| Crystal | Symmetry | Case | Method | Remark | Result |
|---|---|---|---|---|---|
| CaSm$_{2}$Se$_{4}$ (213) surface | #122 | - | r²SCAN | perhaps lowered by a distortion | surface energy γ 0.66 J m⁻² |
| MgHfS$_{3}$ | #161 | - | an optimally tuned hybrid (PBE-based, with a spin-orbit correction) | - | theoretical direct–fundamental bandgap difference (optimally tuned hybrid functional) 0.15 eV |
| Ca$_{2}$HfN$_{2}$ | #166 | - | r2SCAN+rVV10 | - | net spin moment 0.00 μ_B/atom |
| TlPrTe$_{2}$ (10-17) surface | #166 | - | r2SCAN+rVV10 | - | surface energy γ 0.42 J m⁻² |
| Co1 Fe1 Ge2(10-1) surface | P2_1 | - | r²SCAN | - | surface energy γ 1.14 J m⁻² |
| K$_{2}$HgSn | #63 | - | r²SCAN | - | E$_{form}$ -0.33 eV per atom |
| orthorhombic SrPbO$_{3}$ | - | - | r²SCAN | without LO-TO splitting | highest phonon wavenumber at q = 0 (without LO–TO splitting) 593 cm-1 |
| Mg2Ga2Sb2TeSe | Pm | (001) surface | r2SCAN+rVV10 | - | surface energy γ 0.50 J m⁻² |
| LiCu3Hf2O6 | P63/mcm | - | r2SCAN+U | - | volume per atom 12.8 Å^3/atom |
| Rh$_{2}$Te (111) surface | #225 | - | GGA-PBEsol | - | work function 4.58 eV |
| Nb$_{2}$RhB$_{2}$ (110) surface | #128 | - | r²SCAN | - | surface energy γ 2.76 J m⁻² |
| GeWO5 | I-4 | - | r²SCAN | - | modulus of rigidity (G) 92 GPa; E 235 GPa |
| LuMgAuS$_{3}$ | #160 | - | HSEsol | - | electronic dielectric constant 4.84; wavenumber of the lowest optical phonon at the Γ point 32 cm-1; highest Γ-point phonon frequency including LO–TO splitting 414 cm-1 |
| CaB$_{4}$ | #127 | - | r²SCAN | - | E$_{form}$ -0.47 eV per atom |
| GaAlSb$_{2}$ | #156 | - | r2SCAN+rVV10 | - | phonon thermal conductivity κ$_{ph}$ in the direction where it is highest, from the Boltzmann equation with r2SCAN at 300 K 29.85 W/(m K) |
| Ru$_{2}$HfSi | #225 | temperature: 900, bands: hse06, carriers: electrons, doping: 19 | strained cells' stresses (r2SCAN) | - | longitudinal modulus M passed to AMSET 409 GPa |
| Nb$_{4}$V$_{2}$B$_{6}$C$_{3}$ | #12 | - | r²SCAN | - | E$_{form}$ -0.64 eV per atom |
| D019 Fe3Sn | P63/mmc | - | r²SCAN | - | E$_{form}$ 0.06 eV per atom |
| MnIr2Se4 | Fd-3m | temperature: 300 | r²SCAN | without scattering by spins | phonon thermal conductivity κ$_{ph}$ in the direction where it is highest, from the Boltzmann equation with r2SCAN at 300 K 17.90 W/(m K); r2SCAN-BTE orientationally averaged lattice thermal conductivity at 300 K in the isotopically pure limit 18.27 W/(m K); lattice thermal conductivity κ$_{a}$ at 300 K from r2SCAN BTE calculations 17.90 W/(m K); κ$_{L}$ along b at 300 K (r2SCAN, phonon BTE) 17.90 W/(m K); lattice thermal conductivity κ$_{L}$ in the c direction at 300 K from the phonon BTE with the r2SCAN functional 17.90 W/(m K) |
| Ga$_{3}$SiAs$_{3}$ (3-1-24) surface | #146 | - | r²SCAN | - | surface energy γ 0.83 J m⁻² |
| Sc$_{4}$Zr$_{3}$O$_{12}$ (01-2) surface | #2 | - | r²SCAN | - | surface energy γ 1.18 J m⁻² |
| Sn$_{4}$Sb (01-15) surface | #166 | - | r²SCAN | - | work function 4.24 eV |
| BiGeTe$_{3}$ | #148 | - | r2SCAN+rVV10 | - | mass per unit volume 6.51 g/cm³; decomposition energy (negative if stable) -30 meV atom⁻¹; E$_{coh}$ per atom 3.02 eV per atom |
| K3NaTa4O12 | R3m | - | r²SCAN | - | E$_{form}$ -2.91 eV per atom |